First-principles data

formula, space group, case, theory, result
CaZn2, Imma, -, DFT-PBEsol, electrical resistivity at 300 K 20.6 μΩ·cm
ArCl2, Ibam, -, r2SCAN+D3, density ρ 1.76 g/cc; signed distance to the hull of all other phases (positive above) 28 meV/atom
YOBr, R-3m, "temperature: 300, mass of: Y, mass: 132.0", "Boltzmann equation in r2SCAN+rVV10, with Y's mass set to 132", "directionally averaged κ_L at 300 K from the r2SCAN phonon BTE with one element's mass altered 11.33 W m⁻¹ K⁻¹; r2SCAN Boltzmann-transport lattice thermal conductivity κ_l along the best-conducting direction at 300 K after mass substitution on one element 16.20 W m⁻¹ K⁻¹; lattice thermal conductivity along the least conductive direction at 300 K (BTE, r2SCAN, one element's atomic mass modified) 1.59 W m⁻¹ K⁻¹; κ_lat anisotropy ratio (max/min) at 300 K from the r2SCAN phonon BTE with mass substitution on a single element 10.17; isotopically pure average lattice thermal conductivity at 300 K (r2SCAN, BTE, one element's mass changed) 11.51 W m⁻¹ K⁻¹; mean relative phonon linewidth at 300 K (BTE, r2SCAN, one element's mass changed) 1.1 %"
NaAsTe2, Cc, -, G0W0 with spin-orbit coupling, calculated bandgap energy 1.06 eV
CsRbCoH5, P2_1/m, -, DFT-PBEsol, volume 16.7 Å³ per atom
KLiI2, Pna2_1, -, DFT-r2SCAN, total magnetic moment per atom 0.00 Bohr magnetons per atom
GaAlHfS5, P-3m1, -, "r2SCAN+rVV10, averaged at 300 K", average hole effective mass 0.54 m0
Bi5F, I-4m2, -, "r2SCAN+rVV10, from the optical spectrum", Drude plasma frequency 7.91 eV